First-principles data

[HSE] Ca3Pt6B2Si [C2/m], neutral Ca vacancy (20-fold site), 36-atom cell, from the pure elements (remark: doubtful: it includes the strain energy of another functional's geometry): formation energy = 2.01 eV
[HSE] monoclinic AgBi2O3F [P2_1/m, No. 11], Ag-site Pb (PbAg), 1 of 4 replaced (remark: doubtful: it includes the strain energy of another functional's geometry): substitution energy = 0.50 eV